First-principles data

With OFR2, we obtain for a neutral Ta vacancy in Ta2NbIr (space group P42/mmc) (32-atom cell, from the pure elements) (remark: doubtful: it includes the strain energy of another functional's geometry) a formation energy of 3.43 eV. Calculations on a neutral Ir vacancy in RuIrCu2Al8 (space group P422) (48-atom cell, from the pure elements) with rev-vdW-DF2 (remark: doubtful: it includes the strain energy of another functional's geometry) yield a formation energy of 2.23 eV. With SevenNet-0+D3(BJ) (machine-learned potential), we obtain for the neutral Ga vacancy (V_Ga) (site 3 of 4) in Ga4TeSe3 (space group Pmn21) (32-atom cell, chemical potentials of the pure elements) a formation energy of 1.89 eV. With HSE06, we obtain for the neutral Cs vacancy (V_Cs) in BiGaCsH (space group P3m1) (36-atom cell, chemical potentials of the pure elements) (remark: doubtful: it includes the strain energy of another functional's geometry) a formation energy of 2.19 eV. With PBEsol, we obtain for a neutral O interstitial (O_i) in CuGe2P3 (space group Imm2) (30-atom cell, chemical potentials of the pure elements) a formation energy of -1.30 eV. With PBEsol, we obtain for a neutral Sc-on-Sr antisite defect (Sc_Sr) (site 2 of 2) in Ta2ScSr3O9 (space group P-3m1) (30-atom cell, chemical potentials of the pure elements) a formation energy of 2.34 eV. With r2SCAN+SOC, we obtain for the neutral Y vacancy (V_Y) (next to 3 Sb and 3 Te) in Y6Sb2AsTe3 (space group P-1) (36-atom cell, chemical potentials of the pure elements) (remark: doubtful: it includes the strain energy of another functional's geometry) a formation energy of 1.90 eV. Calculations on the neutral N vacancy (V_N) (next to 3 Y and 3 Zr) in Zr3Y5N8 (space group R-3m) (32-atom cell, chemical potentials of the pure elements) with HSE06 (remark: doubtful: it includes the strain energy of another functional's geometry) yield a formation energy of 4.00 eV.